Computed values

WAl12 in Im-3, W-site Pb (Pb_{W}), 1/4 substitution by r²SCAN (remark: doubtful) → substitutional energy 3.9 eV